First-principles data

When the (110) surface of Ca [Im-3m] (ending in Ca over Ca) is calculated with r2SCAN, the surface energy is 0.50 J m-2. We ran r2SCAN+rVV10 on a (11-21)-oriented surface of Ge2Sb2S5 [#164] (top layer a half-occupied layer of S, then Sb, S and Ge) and found that its surface energy is 0.35 J m-2. When a (100)-oriented surface of KV(SO4)2 [#12] (top layer O, then O) is calculated with r2SCAN+U, the surface energy is 0.54 J m-2. When the (110) surface of MgS [F-43m] (ending in MgS over MgS) is calculated with r2SCAN, the surface energy is 0.67 J m-2. When a (10-1)-oriented surface of Ca2LuRuO6 [#14] (top layer O, then O, O and Ca) is calculated with r2SCAN, the surface energy is 1.43 J m-2. We ran r2SCAN on a (0001)-oriented surface of Mg3Nb6O11 [#164] (top layer a half-occupied layer of Mg, then Mg and 3 O) and found that its surface energy is 1.62 J m-2. We ran r2SCAN on a (100)-oriented surface of Th3P4-type Zr3N4 (top layer a half-occupied layer of Zr, then 2 N) and found that its surface energy is 2.10 J m-2. When a (001)-oriented surface of CoIr [#141] (top layer CoIr, then CoIr) is calculated with r2SCAN, the surface energy is 2.77 J m-2.